Computed values

amorphous In-Ga oxide (In:Ga = 1:1), O atom (bonded to 1 In and 2 Ga; 2.96 Å from the defect) at an O vacancy with one H 2.5 Å away (charge -1; as H on metal; the missing O was bonded to 3 In; the metals nearest to the vacant site are In at 1.6 Å, In at 1.9 Å, In at 2.2 Å, Ga at 3.2 Å and In at 3.5 Å)
functional: r²SCAN
remark: not checked against measurements; a learned potential made the glass; metals trap two of the electrons, and in HSE06 such forms are almost never as stable as charge +1; without the cell's charged background, about 0.2 eV higher per unit of positive charge; with the core hole its sign may differ
initial-state O 1s core-level binding energy shift relative to the O average in the defect-free film: -0.08 eV
initial-state chemical shift of the O 1s XPS binding energy from the same atom's defect-free value: 0.03 eV

non-crystalline InGaZnO4 formed by cooling at 3 kelvin per picosecond, O atom (bonded to 3 In and 1 Ga; 3.63 Å from the defect) at interstitial H (charge -1; as H on metal; nearest metals Zn at 1.6 Å, Ga at 1.7 Å, Zn at 3.0 Å, Ga at 3.2 Å and In at 3.3 Å)
functional: HSE06 on r²SCAN geometries
remark: such values missed their lab check; a learned potential made the glass; usually not the lowest form at this charge
¹⁷O quadrupolar coupling constant C_Q: 3.76 MHz

amorphous In-Ga-Zn oxide (In:Ga:Zn = 2:1:3), O atom (bonded to 1 Ga and 2 Zn; 2.87 Å from the defect) at an O vacancy holding one H (charge +1; as H on metal; the missing O was bonded to 1 Ga and 2 Zn; nearest metals Ga at 1.8 Å, Zn at 1.9 Å, Zn at 2.1 Å, Zn at 2.9 Å and Ga at 3.3 Å)
functional: r²SCAN
remark: such values missed their lab check; a learned potential made the glass
¹⁷O quadrupolar coupling constant C_Q: 3.81 MHz
asymmetry parameter η of the electric field gradient tensor: 0.74

gaseous RuO2Br, name: bromodioxoruthenium
functional: binary-encounter-Bethe (BEB) theory on Hartree-Fock orbitals with an ωB97M-V threshold
remark: not checked against measurements; Hartree-Fock's electronic state differs from DFT's, so it's rougher
total electron-impact ionization cross section at 12 eV: 0.258 Å²